Simulation summary

We ran PBEsol at r²SCAN's lattice on a pair made of a H interstitial and an O vacancy in C-type Sc2O3 (C1-symmetric defect with net charge +1) (remark: the H fills the vacancy) and found that its average H–Sc bond length over 4 bonds to the defect H is 2.225 Å.